Calculated properties

formula  symmetry  system  theory  remark  result
NiSi  Pnma  Pt-N pair (Pt on Ni's site and N off-centre on a vacant Ni site), MnP type structure, 96-site supercell, 3.45 Å apart, on lattice sites 3.34 Å apart, sharing 1 host neighbour, N beside 3 Si and 1 Ni  RPBE on rescaled r²SCAN geometries  not checked against measurements; may include binding to the vacancy beside N  E_b (positive if bound) 0.119 eV
Ru  P63/mmc  B-C pair (interstitial B and interstitial C), 96-site supercell, 1.78 Å apart, sharing 3 host neighbours, B beside 6 Ru, C beside 6 Ru  RPBE on rescaled r²SCAN geometries  not checked against measurements; may not be converged with the cell's size  E_b (positive if bound) -0.209 eV
Ag adatom on freestanding pristine 1H-MoS2 monolayer, biaxially stretched by 2%  -  -  RPBE on r²SCAN+rVV10 geometries  the same calculation in r2SCAN+rVV10 missed its lab check  E_sheet + E_free atom − E_sheet+atom at the most stable site 0.08 eV
molybdenum (Mo)  Im-3m, No. 229  H_i–P_Mo defect pair, cell with 108 lattice sites, defect–defect distance 2.91 Å, 2 bridging host atoms, H 4-fold coordinated to Mo  RPBE on rescaled r²SCAN geometries  not checked against measurements  E_b (positive if bound) 0.063 eV
elemental rhodium (Rh)  Fm-3m, No. 225  pair of substitutional ruthenium (replacing rhodium) and interstitial oxygen atoms, 108-site supercell, pair separation 4.20 Å, 1 common host neighbor, O coordinated by 4 Rh  r2SCAN  not checked against measurements  E_b (positive if bound) 0.037 eV
single Cd atom on freestanding 1H-WS2 monolayer with two adjacent S vacancies in the top S layer  -  -  RPBE on r²SCAN+rVV10 geometries  the same calculation in r2SCAN+rVV10 missed its lab check  E_sheet + E_free atom − E_sheet+atom at the most stable site -0.73 eV; transition-state energy relative to the isolated atom, for passage through the sheet 6.70 eV; energy at the most stable site relative to an adatom on the pristine sheet 0.58 eV; energy of the penetration transition state referenced to the adatom on the pristine sheet 6.55 eV
single Hf atom on freestanding 1T-TiS2 monolayer with two S vacancies at nearest sites on opposite faces  -  -  rev-vdW-DF2 on r²SCAN+rVV10 geometries  the same calculation in r2SCAN+rVV10 missed its lab check; the empty opening is metastable; at its deepest site the atom has taken the place of one Ti, which it pushed off; a lower state that displaces an atom of the sheet isn't counted  E_sheet + E_free atom − E_sheet+atom at the most stable site 7.15 eV; energy at the most stable site relative to an adatom on the pristine sheet -0.48 eV
single V atom on free-standing ML 1H-WS2 with a pair of nearest-neighbour vacant S columns  -  -  r²SCAN+rVV10  this method missed its lab check; a lower state that displaces an atom of the sheet isn't counted  E_sheet + E_free atom − E_sheet+atom at the most stable site 4.09 eV; most favorable site energy measured from bulk vanadium 0.82 eV; energy at the most stable site relative to an adatom on the pristine sheet -2.15 eV
Re/1T-HfSe2 monolayer with one upper-face Se monovacancy (one Re atom, no substrate)  -  -  rev-vdW-DF2 on r²SCAN+rVV10 geometries  the same calculation in r2SCAN+rVV10 missed its lab check  E_sheet + E_free atom − E_sheet+atom at the most stable site 4.91 eV; transition-state energy relative to the isolated atom, for passage through the sheet -3.68 eV; energy at the most stable site relative to an adatom on the pristine sheet -0.69 eV; energy of the penetration transition state referenced to the adatom on the pristine sheet 0.55 eV
ruthenium monoaluminide (RuAl)  Pm-3m, No. 221  pair of substitutional manganese (replacing aluminum) and interstitial oxygen atoms, CsCl-type, 108 sites, 3.38 Å separation, no host atom shared as a neighbour, O surrounded by 2 Al and 2 Ru  RPBE on rescaled r²SCAN geometries  not checked against measurements; the lone Mn would take another site where the host is poor in Ru  E_b (positive if bound) -0.069 eV
copper (Cu)  Fm-3m, No. 225  Ni_Cu–Cl_Cu defect pair, 3.72 Å pair in a 108-site cell, parent sites 3.57 Å apart, 4 host atoms common to both first shells  r2SCAN  this method missed its lab check on indium's pairs in Cu and Ag  E_b (positive if bound) -0.014 eV
one Cd atom on free-standing monolayer 1H-WSe2 with a vacancy of one W and three of its Se neighbours (cut from the upper face)  -  -  RPBE on r²SCAN+rVV10 geometries  the same calculation in r2SCAN+rVV10 missed its lab check  E_sheet + E_free atom − E_sheet+atom at the most stable site 0.20 eV; transition-state energy relative to the isolated atom, for passage through the sheet 0.25 eV; energy at the most stable site relative to an adatom on the pristine sheet -0.35 eV; energy of the penetration transition state referenced to the adatom on the pristine sheet 0.11 eV
Co  Fm-3m  Mn-F pair (Mn on Co's site and F off-centre on a vacant Co site), 108-site supercell, 2.05 Å apart, on lattice sites 2.48 Å apart, sharing 2 host neighbours, F beside 2 Co  PBEsol on rescaled r²SCAN geometries  the same calculation in r2SCAN missed its lab check on indium's pairs in Cu and Ag; may include binding to the vacancy beside F  E_b (positive if bound) 0.270 eV
single Ca atom on suspended h-BN monolayer with a tetravacancy centred on one N whose 6 edge atoms are each terminated by one H  -  -  RPBE on r²SCAN+rVV10 geometries  the same calculation in r2SCAN+rVV10 missed its lab check  E_sheet + E_free atom − E_sheet+atom at the most stable site -0.11 eV; transition-state energy relative to the isolated atom, for passage through the sheet 1.66 eV; energy at the most stable site relative to an adatom on the pristine sheet 0.01 eV; energy of the penetration transition state referenced to the adatom on the pristine sheet 1.56 eV
single Br atom on free-standing monolayer h-BN with a four-atom hole (one N and its three neighbours) whose 6 edge atoms are each terminated by one H  -  -  r²SCAN+rVV10  barely checked against measurements  atomic binding energy at the strongest binding site (free-atom reference, exothermic positive) 0.71 eV; deepest-site energy with respect to half a Br2 molecule 0.44 eV; energy relative to an adatom on the pristine sheet, at its deepest site -0.19 eV
aluminium (Al)  Fm-3m, No. 225  pair of substitutional titanium (replacing aluminum) and interstitial nitrogen atoms, 108 atoms in the defect-free supercell  RPBE on rescaled r²SCAN geometries  not checked against measurements; the interaction reaches far, so further shells and periodic images may matter  binding energy of the lowest-energy configuration found (positive = attractive) 0.120 eV
single Re atom on freestanding 1H-NbS2 monolayer with an S divacancy formed by removing the top and bottom S atoms of one column  -  -  RPBE on rev-vdW-DF2 geometries  the same calculation in r2SCAN+rVV10 missed its lab check  E_sheet + E_free atom − E_sheet+atom at the most stable site 5.70 eV; transition-state energy relative to the isolated atom, for passage through the sheet -3.60 eV; energy at the most stable site relative to an adatom on the pristine sheet -0.08 eV; energy of the penetration transition state referenced to the adatom on the pristine sheet 2.01 eV
Ir  Fm-3m  Cl-O pair (Cl off-centre on a vacant Ir site and O off-centre on a vacant Ir site), 108-site supercell, 3.04 Å apart, on lattice sites 3.85 Å apart, sharing no host neighbours, Cl beside 3 Ir, O beside 3 Ir  r2SCAN  this method missed its lab check on indium's pairs in Cu and Ag; may include binding to the vacancies beside the guests; the interaction reaches far, so further shells and periodic images may matter  E_b (positive if bound) 0.278 eV
one Cs atom on suspended single-layer 1H-MoSe2 with two adjacent Se2 double vacancies, each an empty column  -  -  RPBE on r²SCAN+rVV10 geometries  the same calculation in r2SCAN+rVV10 missed its lab check  E_sheet + E_free atom − E_sheet+atom at the most stable site 2.36 eV; transition-state energy relative to the isolated atom, for passage through the sheet 1.15 eV; energy at the most stable site relative to an adatom on the pristine sheet -1.35 eV; energy of the penetration transition state referenced to the adatom on the pristine sheet 2.16 eV
single Sc atom on freestanding 1T-PtS2 monolayer with two S vacancies at nearest sites on opposite faces  -  -  r²SCAN+rVV10  this method missed its lab check; the empty opening is metastable; a lower state that displaces an atom of the sheet isn't counted  E_sheet + E_free atom − E_sheet+atom at the most stable site 6.91 eV; most favorable site energy measured from bulk scandium -2.71 eV; energy at the most stable site relative to an adatom on the pristine sheet -2.31 eV
one Zr adatom on free-standing monolayer 1H-MoS2 with a 21.8° pentagon-heptagon tilt boundary containing Mo-Mo bonds  -  -  HSE06+rVV10 on r²SCAN+rVV10 geometries  the same calculation in r2SCAN+rVV10 missed its lab check  E_sheet + E_free atom − E_sheet+atom at the most stable site 7.42 eV; transition-state energy relative to the isolated atom, for passage through the sheet -5.65 eV; energy at the most stable site relative to an adatom on the pristine sheet -4.29 eV; energy of the penetration transition state referenced to the adatom on the pristine sheet -2.52 eV
one Bi atom on free-standing pristine monolayer 1T-ZrS2  -  -  RPBE on r²SCAN+rVV10 geometries  the same calculation in r2SCAN+rVV10 missed its lab check; may not be converged  E_sheet + E_free atom − E_sheet+atom at the most stable site 0.25 eV
one C atom on free-standing monolayer 1H-WSe2 with two Se vacancies, one in each face and as close as they can be  -  -  rev-vdW-DF2 on r²SCAN+rVV10 geometries  barely checked against measurements  atomic binding energy at the strongest binding site (free-atom reference, exothermic positive) 8.17 eV
one Ga atom on free-standing monolayer InSe with one Se vacancy in the upper face  -  -  r²SCAN+rVV10  this method missed its lab check; a lower state that displaces an atom of the sheet isn't counted  E_sheet + E_free atom − E_sheet+atom at the most stable site 2.23 eV; most favorable site energy measured from bulk gallium 0.80 eV; energy at the most stable site relative to an adatom on the pristine sheet -1.20 eV